DFT results

SevenNet-l3i5 (machine-learned potential) predicts that Ti3TaC in Pm-3m has a wavenumber of the lowest-lying optical phonon at the Brillouin zone centre (negative if imaginary) of 113.9 cm^-1.
SevenNet-0 (machine-learned potential) gives FeNiP in P-62m (remark: without LO-TO splitting) a highest phonon wavenumber at q = 0 (without LO–TO splitting) of 397 cm^-1.